DFT results

When Ta-segregated Ru(0001)/TaN(0001) coincidence interface, with TaN in the WC prototype and N-terminated (substituting on the most open Ru site, one solute atom per 1.01 nm², matched at 16:13 surface cells, rotated by 13.9°, TaN strained by 2.2% and 2.2%) is calculated with DFT (r2SCAN) (remark: not checked against measurements; an idealized interface, with no sites tried inside the TaN), the energy of the segregated solute minus that of the solute on a substitutional site in bulk Ru is -0.36 eV.
We ran DFT (r2SCAN) on Pd at the coincidence interface of Ru(0001) with β-Si3N4(0001) (substituting for Ru 0.9 Å from the interface plane, one solute atom per 1.58 nm², matched at 25:3 surface cells, rotated by 30°, Si3N4 strained by 2.6% and 2.6%) (remark: not checked against measurements; an idealized interface, with no sites tried inside the Si3N4) and found that its energy of the segregated solute minus that of the solute on a substitutional site in bulk Ru is -0.43 eV.
We ran DFT (r2SCAN) on Cr at the (10-11)[1-210] symmetric tilt grain boundary in hcp Ru (substituting for Ru 1.9 Å from the boundary plane, one solute atom per 0.66 nm²) (remark: this method missed its lab check) and found that its energy of the segregated solute minus that of the solute on a substitutional site in bulk Ru is -0.02 eV.
When Si at the coincidence interface of Ru(0001) with Ti(0001) (one solute atom per 1.01 nm², matched at 16:13 surface cells, rotated by 13.9°, Ti strained by 2.2% and 2.2%) is calculated with RPBE (remark: not checked against measurements; an idealized interface, with no sites tried inside the Ti; a lower structure may exist), the segregation energy at the most stable site, relative to a substitutional site in bulk Ru (negative = favorable segregation) is -0.62 eV.